Task: estimate the GGA-PBEsol result for Ag2HgSnS3Se [Cm] (+2% uniaxial strain along [010], other dimensions held).
Answer: strain energy Es 2.393 meV/atom and uniaxial stress (tension positive) 1.536 GPa

Q: What does PET-MAD-S 1.6 (machine-learned potential) give for TaRuCu [I4mm]?
A: The volume is 14.5 A^3/atom.